Computed values

[HISS] V_C near the nitrided SiO2/4H-SiC interface on the polar faces, 3.2 Å into the 4H-SiC from interface 2, the C face, (000-1), of 4H-SiC against nitrided SiO2, at a site bonded to 4 Si (remark: one site in one model; includes a wider rearrangement of the stack; the carrier is trapped on other atoms nearby; involves a charge that breaks a bond of the interface's own; the same calculation in HSE06 missed its lab check): Fermi level above the 4H-SiC VBM at which charge states +1 and 0 have equal formation energy = 1.67 eV, Fermi level above the 4H-SiC VBM at which charge states 0 and -1 have equal formation energy = 2.82 eV